Calculated properties

PtPd₂ (P3̄m1), +2% (0001) biaxial strain / r²SCAN / mean density of states in a window of roughly ±0.2 eV centred on E_F: 1.842 states/eV per atom / Fermi-surface average of v_F: 3.093 10⁵ m/s / ΔE vs. the undeformed cell: 10.96 meV atom⁻¹ / average in-plane stress (σ_xx + σ_yy)/2 (tensile > 0): 5.570 GPa
Sc4Sb2AsTe (Cmmm) / HISS / mean density of states in a window of roughly ±0.2 eV centred on E_F: 0.269 states/eV per atom
C11b Cr₂Al, -1.6% (110) biaxial strain / TM / mean density of states in a window of roughly ±0.2 eV centred on E_F: 0.812 states/eV per atom / Fermi-surface average of v_F: 2.832 10⁵ m/s / ΔE vs. the undeformed cell: 8.283 meV atom⁻¹ / average in-plane stress (σ_xx + σ_yy)/2 (tensile > 0): -6.943 GPa
Pb₃Ge₇ (R3m), at the lattice parameters of Sn₃Ge₇ / MS-PBEl / mean density of states in a window of roughly ±0.2 eV centred on E_F: 0.195 states/eV per atom
NbMoRhAl (P4mm) / HISS+SOC / mean density of states in a window of roughly ±0.2 eV centred on E_F: 0.582 states/eV per atom / Fermi-surface average of v_F: 3.622 10⁵ m/s
Si (Cmcm) / r²SCAN / mean density of states in a window of roughly ±0.2 eV centred on E_F: 0.360 states/eV per atom / Fermi-surface average of v_F: 15.29 10⁵ m/s
TiNbIn2 (P4/mmm) / r²SCAN / mean density of states in a window of roughly ±0.2 eV centred on E_F: 0.499 states/eV per atom / Fermi-surface average of v_F: 4.727 10⁵ m/s / isotropically averaged Drude plasma energy: 4.247 eV / ab-plane unscreened plasma frequency: 4.412 eV / unscreened plasma frequency along c: 3.896 eV / orientationally averaged ρλ figure of merit: 14.74 10⁻¹⁶ Ω m²
RuWN (Imma) / r²SCAN / mean density of states in a window of roughly ±0.2 eV centred on E_F: 0.557 states/eV per atom / isotropically averaged Drude plasma energy: 3.872 eV / orientationally averaged ρλ figure of merit: 12.15 10⁻¹⁶ Ω m²
Mg₄RhAu (P4/mmm), at the lattice parameters of Mg₄RhCu / r2SCAN+SOC / mean density of states in a window of roughly ±0.2 eV centred on E_F: 0.241 states/eV per atom
Pt6Te3Se (R3) / HSE06 (remark: doubtful) / mean density of states in a window of roughly ±0.2 eV centred on E_F: 0.249 states/eV per atom
NbMo2Pt (P4/mmm) / PBEsol+SOC / mean density of states in a window of roughly ±0.2 eV centred on E_F: 1.030 states/eV per atom / Fermi-surface average of v_F: 4.779 10⁵ m/s
face-centered cubic Pd, +0.75% (111) biaxial strain / HSE06 / mean density of states in a window of roughly ±0.2 eV centred on E_F: 1.500 states/eV per atom / Fermi-surface average of v_F: 3.749 10⁵ m/s
HfNbV₄ (F4̄3m) / LDA (VWN) / mean density of states in a window of roughly ±0.2 eV centred on E_F: 1.811 states/eV per atom
In4Sn (C2/m) / TM / mean density of states in a window of roughly ±0.2 eV centred on E_F: 0.438 states/eV per atom
BaAgZn₂Ga (Imm2), at 2 gigapascals / r²SCAN / mean density of states in a window of roughly ±0.2 eV centred on E_F: 0.415 states/eV per atom
Ca₃Zn₂Ga (P4/mmm), -0.5% (100) biaxial strain / LDA / mean density of states in a window of roughly ±0.2 eV centred on E_F: 0.543 states/eV per atom
Zr₆In₂N (Fm3̄m) / PBEsol / mean density of states in a window of roughly ±0.2 eV centred on E_F: 1.157 states/eV per atom / polycrystalline shear modulus in the Voigt-Reuss-Hill approximation: 25.60 GPa / Hill Young's modulus E_H: 71.80 GPa / elastic modulus C11: 133.9 GPa / elastic modulus C12: 117.0 GPa / elastic modulus C44: 51.48 GPa
PdInNiSn₂ (P3m1), at the lattice parameters of PdAuNiSn₂ / WC / mean density of states in a window of roughly ±0.2 eV centred on E_F: 0.494 states/eV per atom
Zr4Ru (I4/m) / WC / mean density of states in a window of roughly ±0.2 eV centred on E_F: 1.143 states/eV per atom
Pt₃Rh (Pm3̄m), at 2 gigapascals / PBEsol / mean density of states in a window of roughly ±0.2 eV centred on E_F: 1.776 states/eV per atom
Sr₂NaLaIr (P4/mmm) / PBEsol / mean density of states in a window of roughly ±0.2 eV centred on E_F: 0.603 states/eV per atom / polycrystalline shear modulus in the Voigt-Reuss-Hill approximation: 16.22 GPa / Hill Young's modulus E_H: 41.50 GPa / elastic modulus C11: 52.81 GPa / elastic modulus C12: 10.02 GPa / elastic modulus C13: 17.96 GPa
Cr₂Co (Fd3̄m), -0.5% (111) biaxial strain / WC (remark: doubtful: the average over energy may be far from the value at the Fermi level itself, and can even change the other way) / mean density of states in a window of roughly ±0.2 eV centred on E_F: 1.083 states/eV per atom
BaRuAs (P4/nmm), at the lattice parameters of BaRuP / WC / mean density of states in a window of roughly ±0.2 eV centred on E_F: 0.708 states/eV per atom
Ti₃VAl₂C₂ (P3m1) / HSE06 / mean density of states in a window of roughly ±0.2 eV centred on E_F: 0.246 states/eV per atom / polycrystalline shear modulus in the Voigt-Reuss-Hill approximation: 132.1 GPa / Hill Young's modulus E_H: 313.5 GPa / elastic modulus C11: 353.6 GPa / elastic modulus C12: 76.09 GPa / elastic modulus C13: 81.53 GPa